We ran r²SCAN on the CaPuO4 (11-20) surface (#166) (7.7 Å thin film) and found that its total magnetic moment per atom is 0.33 Bohr magnetons per atom.
We ran r²SCAN+rVV10 on Au2FeCoF12 (#2) and found that its total magnetic moment per atom is 0.56 Bohr magnetons per atom.